- tetragonal CoMn₃Si₄Y₂ (No. 115): PET-OMat-S (machine-learned potential) heat of formation -0.68 eV atom⁻¹